An In atom (bonded to 6 O at 2.09 to 2.37 Å) in indium gallium oxide (amorphous, 1 In per 2 Ga) (defect-free, quenched sample 4) was studied in LAK on r2SCAN geometries (remark: such values missed their lab check, which had only other elements; a learned potential made the glass), where its quadrupole coupling C_Q of ¹¹⁵In equals -298 MHz.